Si0.5Ge0.5(100) with Si-bonded OH and Ge-bonded H on each dimer, placed on alternate sides of the row, recoil ejection of Si(OH) from the surface, T = 0 K, supercell area 1.22 nm², one trajectory following a 7.605 eV outward normal recoil of the whole Si(OH) species, with its Si atom 2.10 Å deeper than the topmost atom and 3 Si–Ge bonds to the surface
functional: r2SCAN molecular dynamics
potential energy change ΔV at 10.3 fs along the trajectory: 1.15 eV
potential energy change ΔV at 19.3 fs along the trajectory: 2.78 eV
potential energy change ΔV at 32.8 fs along the trajectory: 4.39 eV
potential energy change ΔV at 47.8 fs along the trajectory: 4.83 eV
potential energy change ΔV at 64.3 fs along the trajectory: 4.98 eV
potential energy change ΔV at 83.8 fs along the trajectory: 5.27 eV

octafluorocyclobutane adsorbed on a free monolayer of WS2, adsorbed as the whole molecule, 0.72 per square nanometre
functional: HSE06-D3//r2SCAN+rVV10
remark: not checked against measurements
adsorption energy E_ads (negative = exothermic): -0.34 eV

the reaction Co(tmeda)Cl* → Co(tmeda)* + Cl* on Co/Si-terminated CoSi2(110), tmeda: tetramethylethylenediamine
functional: r2SCAN+rVV10//rev-vdW-DF2
remark: this method puts whole depositions too far uphill
ΔE_r (each adsorbed species calculated separately): -0.70 eV

reaction Mo(PhEt)2* + O* → Mo(cyclo[C(CHCH3)CHCHCHCHCH])(PhEt)* + OH* on Mo(111), PhEt: ethylbenzene
functional: harmonic transition-state theory on optB88-vdW//rev-vdW-DF2
remark: the same calculation in rev-vdW-DF2 missed its lab check on barriers; an adsorbate's ring lies on the surface, and has nearly left its metal
log10 of the forward rate constant in s⁻¹ at 200 °C, per site at unit coverages: 5.2
log10 of the forward rate constant in s⁻¹ at 300 °C, per site at unit coverages: 6.3
log10 of the forward rate constant in s⁻¹ at 400 °C, per site at unit coverages: 7.2

SiH2Cl2 adsorbed on Ru/Si-terminated CsCl-type RuSi(110) precovered with 2.1 tmm per nm², 0.97 nm² cell, tmm: trimethylenemethane
functional: rev-vdW-DF2
remark: the surface itself rearranges; the layer rearranges into a higher form than its reference, and a lower one may exist; an adsorbed state may be short-lived; it may split as it lands
shortest adsorbate-to-substrate Si–Ru bond distance: 2.38 Å
shortest adsorbate-to-substrate H–Ru bond distance: 1.68 Å
longest intra-adsorbate Cl-Si bond length: 2.11 Å
longest intra-adsorbate Si-H bond length: 1.76 Å

α-quartz SiO2(0001) (9.7 geminal silanols per nm²) with 6.3 OH per nm² replaced by F, one impact of a neutral 50 eV Ar atom, incident along the normal, aimed at a point 0.1 Å from the highest Si atom, on a line that passes 1.10 Å from F 0.1 Å above the top and 1.50 Å from O 0.4 Å below the top, slab at 0 K
functional: r2SCAN molecular dynamics
remark: one trajectory, not a mean
kinetic energy of the remaining atoms at the end of the simulation (312 fs): 10.55 eV
end-of-run PE gain (after 312 fs): 19.97 eV
energy dissipated by the damping representing the surrounding solid by the end of the 312 fs run: 18.84 eV

tetragonal (P4mm) KNbO3(001) sandwiched between LaO-terminated LaNiO3(001) electrodes under short-circuit conditions, 17 cation planes thick, ending in NbO2, cubic perovskite LaNiO3 strained to fit the film, started as one domain, polarity named as it started, planes counted from the interface that the polarization points away from
functional: r2SCAN+rVV10
remark: not checked against measurements; the film split into two opposed domains, so its polarization and field are only means
mean QTAIM charge of the cations in cation plane 7: 2.84 e
mean QTAIM charge of the cations in cation plane 8: 0.83 e
mean QTAIM charge of the cations in cation plane 9: 2.83 e
mean QTAIM charge of the cations in cation plane 10: 0.83 e
mean QTAIM charge of the cations in cation plane 11: 2.82 e
mean QTAIM charge of the cations in cation plane 12: 0.83 e

LaF3 (0001) surface, reaction La* + 3 F* + 3 Hdmae(g) → La vacancy + La(dmae)3(g) + 3 HF(g) (dmae = 2-dimethylaminoethoxide) at a top La atom (originally bonded to 9 F), 1.33 nm² supercell
functional: HSE06-D3(BJ)//r2SCAN+rVV10
remark: r2SCAN+rVV10 missed its lab check on which materials etch
overall reaction energy per atom removed: 6.38 eV

S-decorated (11-23)[1-100] symmetric tilt grain boundary in hcp Ru, on Ru sites, solute coverage 1.21 atoms/nm²
functional: LAK + Landauer transport
remark: the same calculation in r2SCAN missed its lab check on pure metals' clean boundaries; may not be converged
excess specific resistance relative to the clean boundary: 0.027 fΩ m²
ASR (area-specific resistance): 0.684 fΩ m²
mean electron reflectivity: 54.5 %
Landauer conductance per unit cross-sectional area: 0.7965 ×10¹⁵ S/m²

substrate-free HfO2 film 6 cation layers thick, cut parallel to the (110) plane of the tetragonal P42/nmc crystal, indexed in a 3.6 × 3.6 × 5.2 Å basis, double-sided NH3 adsorption, 2 per side per 26 Å² cell
functional: r2SCAN+rVV10
remark: not checked against measurements; it may have no barrier to the lower form; only metastable
mean metal–ligand bond length of surface NH2 species attached to 2 metal centres: 2.24 Å
mean QTAIM charge of surface NH2 with 2 nearest-neighbour cations: -0.59 e
avg. M–NH3 bond length (surface NH3, bound to 1 cation): 2.40 Å
mean net Bader charge of NH3 attached to 1 cation at the surface: 0.05 e
average metal–oxygen bond distance for surface O bonded to 2 cations: 2.05 Å
mean Bader charge of 2-coordinate oxygen at the surface: -1.29 e

bare Pt(111), ordered monolayer of C6H6O (R-OH → RO* + ½ H2, R = phenyl)
functional: rev-vdW-DF2
remark: this kind of calculation missed its lab check
grafting density giving the lowest per-molecule energy (of 3.75, 4.28 and 5): 3.75 molecules/nm²

monoclinic Ga2O3, Be substitutional on Ga next to an Al substitutional on Ga, charge +1, spin 1, on the Ga site with 4 O at a mean 1.84 Å and the Ga site with 6 O at a mean 2.00 Å, about C1 symmetry, nucleus: Ga with 6 O at 1.91 to 2.18 Å, 2.18 Å from the atom with the most spin
functional: r2SCAN on HSE06 geometries
remark: the isotropic part lacks core polarization; in a test radical the isotropic part was over 25% off the all-electron value
⁶⁹Ga isotropic hyperfine coupling: -21.0 MHz
⁶⁹Ga anisotropic hyperfine parameter b (A∥ = a + 2b): -0.18 MHz